[r²SCAN] Fe5Ge [P-3m1] (remark: doubtful): lowest ω_opt(Γ) (< 0 if imaginary) = 130.9 cm^-1
[r²SCAN] MgZrRh [Pnma], (100) slab, 11.1 Å thick layer: surface formation energy = 1.8 J/m2
[r²SCAN] Hf3ZrTiSe9Cl, freestanding sheet, well-separated dopants: mean density of states in a window of roughly ±0.4 eV centred on EF = 0.354 states/eV per atom
[r²SCAN] CsRbNa2Se2 [P4mm], Pb substituting for Na, 1 in 8: theoretical maximum bandgap in the neighbourhood of the Fermi energy = 1.296 eV, theoretical HOMO-LUMO energy gap ΔEHL = 0.572 eV